Simulation summary

PBEsol predicts that Sn-site Al in TiRuIrSn [I-4m2] (1/8 substitution) has a substitution energy of -1.20 eV. LDA predicts that Sn-site Cd (7-fold site) in Co3Sn7 [Im-3m] (1/28 substitution) (remark: doubtful: it includes the strain energy of another functional's geometry) has a substitution energy of 0.02 eV. r²SCAN gives Ta-site Nb in ScGe2TaO8 [I-4] (1/4 substitution) a substitution energy of 0.77 eV. MACE-MPA-0 (machine-learned potential) predicts that Zr-site Fe in CdI2-type ZrTe2 (1/9 substitution) (remark: doubtful: it includes the strain energy of another functional's geometry) has a substitution energy of 3.28 eV. PBEsol gives Fe-site Mg in Co2FeSi [Fm-3m] (1/8 substitution) a substitution energy of -0.08 eV. r²SCAN predicts that Co-site Zn in ZrIrCo4 [F-43m] (1/16 substitution) (remark: doubtful: it includes the strain energy of another functional's geometry) has a substitution energy of 0.07 eV. LDA gives Pb-site Ga (next to 4 Se and 2 Te) in Pb3SnSe3Te [Amm2] (1/12 substitution) (remark: doubtful: it includes the strain energy of another functional's geometry) a substitution energy of 0.70 eV. HSE06 gives Ag substituting for Pd in Mg5PdZn2 [Fmmm] (1 in 4) a substitution energy of 1.23 eV.